Calculated properties

When Co on a Ni site at the Σ5 (210)[001] symmetric tilt grain boundary of CaF2-type NiSi2 (solute on the Ni site 1.9 Å away from the interface plane, boundary area of 1.30 nm² per solute atom) is calculated with r²SCAN (remark: not checked against measurements), the bulk-to-segregation-site energy difference for the solute, substitutional in bulk NiSi2 as reference (negative = exothermic segregation) is 0.13 eV.